thermal ALD of Ni2Si on Ni-terminated δ-Ni2Si(100) (axes b < a < c) from Ni(CH2CHCH2)Cp, then SiHCl3, then H2, doses: 10 Pa for 2 s then 100 Pa for 10 s then 100 Pa for 10 s, with 5 s purges by a mean-field microkinetic model on r²SCAN+rVV10//rev-vdW-DF2 (worse than guessing on published processes) (remark: this model missed its lab check; growth from the precursor alone may be false; the precursor already loosens a ligand as it lands; the model has no sink for the precursor's carbon, so any that stays limits growth; no sign that the precursor is stable; some by-products' volatility is assumed; a dose's limit may be the assumed depth at some temperatures) => highest temperature of the ALD window (scanned from 50 to 400 °C) 400 °C
methylated a-SiO2 representing SiOCH, with surface densities of 2.8 nm⁻² for Si-CH3 and 1.4 nm⁻² for OH, reaction O-H* + AlEt3 → O-AlEt2* + C2H6 (AlEt3 = triethylaluminium) at a full inhibitor layer of (dimethylamino)trimethylsilane (bound by SiMe3(NMe2) + H* → SiC3H9* + C2H7N; 0.7 per nm²), 1.45 nm² cell, gas at 10 Pa by transition-state theory on rev-vdW-DF2//r²SCAN+rVV10 (remark: not checked against measurements; one patch of a glass that a learned potential made; the slab may have a lower form; with estimated vibrations) => log10 of the net rate per site in s⁻¹, ignoring competing reactions (150 °C) -9.2, log10 of the net rate per site in s⁻¹, ignoring competing reactions (250 °C) -7.9, log10 of the net rate per site in s⁻¹, ignoring competing reactions (350 °C) -7.0
the gas-phase dissociative electron attachment e⁻ + Sn(acac)2 → Sn(acac)⁻ + acac, acac: acetylacetonato by PBE0-D3(BJ)//ωB97X-D3(BJ) (remark: not checked against measurements; a ground state's spin is unsure) => thermochemical threshold energy at 0 K 2.92 eV
reaction SiH2I2(g) + Si2H6(g) → SiH3SiHI2(g) + SiH4(g) by transition-state theory with Eckart tunneling on ωB97M-V//ωB97X-D3(BJ) (remark: not checked against measurements) => log10 of the reaction probability per collision (100 °C, high-pressure limit) -39.9, log10 of the reaction probability per collision (200 °C, high-pressure limit) -32.6, log10 of the reaction probability per collision (300 °C, high-pressure limit) -27.9, log10 of the reaction probability per collision (400 °C, high-pressure limit) -24.5
gas-phase reaction e + InOI → InO + I⁺ + 2e by CCSD(T)//ωB97X-D3(BJ) (remark: not checked against measurements) => thermochemical threshold energy at 0 K 12.51 eV
the aqueous cleavage of the Si-Br bond of SiH3-Br by F⁻, 3 further explicit waters, etchant at 1 mol/L, associative path by ωB97M-V/SMD//B3LYP-D4 (remark: this method missed its lab check; no saddle was found, so a constrained structure stands in for it) => Gibbs energy of the second transition state relative to the separated reactants (Si-Br breaks, 25 °C) -24.3 kJ/mol
SrAu5 [P6/mmm] by DFT (PBEsol) (remark: not checked against measurements) => Fermi surface area summed over both spins 21.9 Å⁻², mean Fermi velocity 9.63 ×10⁵ m/s, density of states at the Fermi level 0.321 states/(eV atom)
the reaction hfac* + CH3CH2OH* → Hhfac* + CH3CH2O* on Rh(111), Hhfac: hexafluoroacetylacetone (enol), hfac: hexafluoroacetylacetonate by r²SCAN+rVV10//rev-vdW-DF2 (remark: the same calculation in rev-vdW-DF2 missed its lab check; a lower minimum lies just before the saddle; the slab's lower magnetic state isn't used) => activation barrier from the separately adsorbed reactants 0.09 eV
SrPtIn4 [Cmcm, orthorhombic], r2SCAN structure, axes a < c < b by r2SCAN meta-GGA => mean Fermi velocity 8.60 ×10⁵ m/s
oxidation of the Si-Si linkage in Si(SiH3)3-SiH3 (a molecular model of silicon) in aqueous media with H2O2 as the oxidant, 3 further explicit waters, etchant at 1 mol/L, multistep oxidation by LC-ωPBE-D3(BJ)/SMD//B3LYP-D4 (remark: this method missed its lab check; the change with temperature is unreliable) => log10 of the Eyring rate per bond in s⁻¹ (80 °C, 1 mol/L of etchant) -10.7
intermediate minimum on the potential energy surface for the gas-phase ligand exchange HfF4 + Al(C2H5)3 → Hf(C2H5)F3 + Al(C2H5)2F, singlet, with both the old and the new bonds by PBE0-D3(BJ)//ωB97X-D3(BJ) (remark: not checked against measurements) => enthalpy at 298 K relative to the separated reactants -100.3 kJ/mol
low-density non-crystalline InGaZnO4 (mass density 4.75 g/cm³), O atom (bonded to 2 In and 1 Zn at 2.06 to 2.09 Å), defect-free, quenched sample 4 by r²SCAN with semicore states (remark: such values missed their lab check; a learned potential made the glass) => quadrupole coupling C_Q of ¹⁷O 6.37 MHz
S-covered Al(110) at a coverage of 4.4 S atoms/nm², starting from the clean surface, 0.90 nm² cell by rev-vdW-DF2//r²SCAN+rVV10 (remark: a rebuilt layer, which a real surface needn't reach; r2SCAN+rVV10 missed its lab check on level shifts) => work function 4.41 eV, change in work function from the unmodified surface 0.15 eV
CsCl-type RhIn [Pm-3m, cubic], r2SCAN structure by r2SCAN meta-GGA (remark: the lattice has imaginary phonons at 295 K in one or more functionals) => product ρλ of resistivity and mean free path (constant mean free path) 13.4 ×10⁻¹⁶ Ω m²
zinc blende GaN with Er on 4.17% of the cation sites, stress-free, one quasi-random Ga46Er2N48 cell by r²SCAN+rVV10 (remark: not checked against measurements) => lattice constant a 4.518 Å
bare W(110) slab, reaction [C5H4N]* + Hf(MeCp)2Me(OMe) → Me* + [C5H4N]Hf(MeCp)2(OMe)* (Hf(MeCp)2Me(OMe) = methoxo(methyl)bis(methylcyclopentadienyl)hafnium) at a full inhibitor layer of pyridine (bound by pyridine → C5H4N* + ½ H2; 4.7 per nm²), 1.48 nm² cell, gas at 10 Pa by transition-state theory on r²SCAN+rVV10 (remark: not checked against measurements; from a constrained structure, not a true saddle; the final products' energy is unknown; with estimated vibrations) => log10 of the net rate per site in s⁻¹, ignoring competing reactions (150 °C) -43.1, log10 of the net rate per site in s⁻¹, ignoring competing reactions (250 °C) -35.8, log10 of the net rate per site in s⁻¹, ignoring competing reactions (350 °C) -30.9
POF3* on Ru(0001) by detailed balance with unit sticking on rev-vdW-DF2 (remark: this method missed its lab check on binding energies; some starts fell apart, so it may be short-lived) => log10 of the desorption rate constant in s⁻¹ (200 °C) 6.8, log10 of the desorption rate constant in s⁻¹ (300 °C) 8.4, log10 of the desorption rate constant in s⁻¹ (400 °C) 9.5
the reaction NH3* → NH2* + H* on Si-terminated NiSi2(111) by RPBE//rev-vdW-DF2 => activation barrier from the adsorbed reactant 0.94 eV, energy of the transition state relative to the gas-phase reactant 0.57 eV
a free-standing (001) film of 6 cation layers cut from θ (C2/m) Al2O3, indexed on a 11.8 × 2.9 × 5.6 Å cell, 2×1 cell, with 1 × (O replaced by 2 F) on each face per 34 Å² cell by r²SCAN+rVV10 (remark: not checked against measurements; the k-mesh can miss a band edge) => electron affinity (from the bulk band edge, mean of both faces) 3.02 eV
gas-phase reaction WH2Cp2 → WCp2 + H2 by ωB97M(2)//PBE0-D3(BJ) (remark: not checked against measurements) => reaction enthalpy at 298 K 196.6 kJ/mol
gas-phase dissociative ionization e⁻ + MoCpH(CO) → MoCpH⁺ + CO + 2 e⁻ by B2GP-PLYP-D3(BJ)//ωB97X-D3(BJ) (remark: not checked against measurements) => thermochemical threshold energy at 0 K 8.38 eV
gaseous FeI(CO), name: carbonyliodoiron by ωB97X-D3(BJ) => Fe-I distance 2.478 Å, Fe-C distance 1.842 Å, C-Fe-I angle 180 degrees
Rh_Mo in Mo(110) (site depth 2.1 Å) by rev-vdW-DF2 (remark: this method missed its lab check on pure metals) => substitution energy (Rh taken from solid Rh, Mo returned to solid Mo) 0.54 eV, segregation energy (from the like site 4.4 Å deep, negative if this site is favored) -0.01 eV
the gas-phase dissociation Ru(C6H6)(chd) → Ru(C6H6) + chd, chd: 1,3-cyclohexadiene by B2GP-PLYP-D3(BJ)//ωB97X-D3(BJ) (remark: not checked against measurements) => bond dissociation energy at 0 K 4.02 eV
OsAl [Pm-3m], interstitial F, most stable site, F next to 2 Al and 2 Os by r2SCAN meta-GGA (remark: rough, from a coarse k-mesh) => relaxation volume 14.7 Å³
gaseous Cu(N2), name: (dinitrogen)copper by ωB97X-D3(BJ) => harmonic wavenumber (mode 1 of 3 in ascending order) 30 cm-1, harmonic wavenumber (mode 2 of 3 in ascending order) 62 cm-1, harmonic wavenumber (mode 3 of 3 in ascending order) 2489 cm-1
La2O3 [P-3m1, trigonal], A-type structure, in tension along [0001], other stresses relaxed by DFT (PBEsol) => true tensile stress (at 1% tensile strain) 0.92 GPa, true tensile stress (at 2.5% tensile strain) 2.32 GPa, true tensile stress (at 5% tensile strain) 4.70 GPa, true tensile stress (at 7.5% tensile strain) 7.03 GPa, true tensile stress (at 10% tensile strain) 9.18 GPa, true tensile stress (at 12.5% tensile strain) 10.9 GPa
amorphous In-Ga-Zn oxide (In:Ga:Zn = 5:1:6), O atom (bonded to 2 In and 1 Zn; 2.70 Å from the defect) at interstitial H (charge +1; as a hydroxyl; nearest metals In at 2.6 Å, In at 2.6 Å, In at 2.7 Å, In at 2.8 Å and Zn at 3.5 Å) by LAK on r²SCAN geometries (remark: such values missed their lab check; a learned potential made the glass; includes a lasting rearrangement of the glass) => quadrupole coupling C_Q of ¹⁷O 4.59 MHz
gaseous Rh(NMe2)2, name: bis(dimethylamido)rhodium by r²SCAN-D4//ωB97X-D3(BJ) => electronic energy of the quartet relative to the doublet 0.55 eV
3C-GaP, As atom occupying a Ga lattice site, charge +2, no free-carrier scattering, 1e20 defects/cm³ by r²SCAN + T-matrix and Boltzmann transport (remark: this method missed its lab check on dopants that give free carriers; the defect's scattering is probably a little low) => mean phonon-defect scattering rate (0.5 THz) 0.0017 ns⁻¹, mean phonon-defect scattering rate (1 THz) 0.030 ns⁻¹, mean phonon-defect scattering rate (1.5 THz) 0.15 ns⁻¹, mean phonon-defect scattering rate (2 THz) 0.82 ns⁻¹, mean phonon-defect scattering rate (3 THz) 27 ns⁻¹
amorphous In-Ga-Zn oxide (In:Ga:Zn = 4:1:1), H atom (neighbours Ga at 1.57 Å (which has 3 O), In at 1.99 Å (5 O); nearest O at 2.24 and 2.51 Å) at an O vacancy holding one H (charge -1; as H on metal; the missing O was bonded to 2 In and 1 Ga; nearest metals In at 1.7 Å, In at 1.8 Å, In at 2.1 Å, In at 3.0 Å and In at 3.6 Å) by LAK on r²SCAN geometries (remark: such values missed their lab check, which had only other elements; a learned potential made the glass; it may ionize in a larger cell; metals trap two of the electrons, and in HSE06 such forms are almost never as stable as charge +1) => quadrupole coupling C_Q of ²H 0.099 MHz, field-gradient asymmetry η 0.08
the aqueous conversion of [VOF2(OH)(H2O)2] (distorted octahedral, singlet) to [VOF2(OH)(H2O)] (square pyramidal, singlet), balanced by liquid water by LC-ωPBE-D3(BJ)/SMD//B3LYP-D4 with no outer waters (remark: not checked against measurements) => standard Gibbs energy change at 25 °C -4.9 kJ/mol